Compound, System, Method, Remark, Result
amorphous HfO2 with 6.7 OH per 100 Å² of surface, "reaction [C4H10O3P]* + Ru(tmm)(CO)3 → [C4H10O3P]Ru(tmm)(CO)2* + CO (Ru(tmm)(CO)3 = tricarbonyl(trimethylenemethane)ruthenium) at a full inhibitor layer of butylphosphonic acid (bound by BuPO3H2 + OH* → PC4H10O3* + H2O; 3.3 per nm²), less one molecule per cell,, 10 Pa gas pressure, 1.19 nm² cell", transition-state theory on optB88-vdW//r2SCAN+rVV10, not checked against measurements; one patch of a glass that a learned potential made; the separated products may be too high; with estimated vibrations, Arrhenius activation energy for product desorption into the gas phase at 250 °C 0.16 eV; common logarithm of k_des in s⁻¹ for the volatile product at 250 °C 12.4
amorphous SiO2 with 4.1 OH per 100 Å² of surface, "reaction C3H9Si* + NH3 → C3H11NSi + H* at a full inhibitor layer of (dimethylamino)trimethylsilane (bound by SiMe3(NMe2) + H* → SiC3H9* + C2H7N; 2.8 per nm²), 10 Pa gas pressure, 1.45 nm² cell", transition-state theory on optB88-vdW//r2SCAN+rVV10, r2SCAN+rVV10 missed its lab check on layers' densities and losses; one patch of a glass that a learned potential made; the slab has a lower form, activation energy for reaction out of the adsorbed state from the Arrhenius equation at 250 °C 1.28 eV; log10(k/s⁻¹) from the adsorbed state at 250 °C -1.8; log10 of the backward rate constant (s⁻¹) at 250 °C 4.4; Arrhenius activation energy for product desorption into the gas phase at 250 °C 0.96 eV; common logarithm of k_des in s⁻¹ for the volatile product at 250 °C 9.0; log10 γ (γ = reaction probability per collision) at 250 °C -14.1